Simulation summary

r²SCAN predicts that the (100) surface plane of CdIn2SiTe4 (space group I-42m) has a surface formation energy of 0.16 J m⁻².
r²SCAN+rVV10 predicts that the (10-13) surface plane of MoSe2 (space group P-6m2) (remark: may be polar) has a surface formation energy of 1.18 J m⁻².
r²SCAN predicts that the (100) surface of ThPtSb3 (space group Pbcm) has a surface formation energy of 0.68 J m⁻².
r²SCAN+rVV10 gives the (111) surface plane of Cs2Si2Te5 (space group P213) (remark: may be polar) a surface formation energy of 0.25 J m⁻².
r²SCAN predicts that the (11-20) surface plane of FeRu3Si4 (space group R-3m) (no spin) has a surface formation energy of 1.68 J m⁻².
r²SCAN gives the (310) surface plane of Sc3MgC (space group Pm-3m) a surface formation energy of 1.49 J m⁻².
r²SCAN gives the (111) surface plane of NiGe2 (space group Fm-3m) (no spin) a surface formation energy of 0.80 J m⁻².
r²SCAN gives the (0001) surface plane of LiTiWCo2As3 (space group P3m1) (no spin) a surface formation energy of 0.46 J m⁻².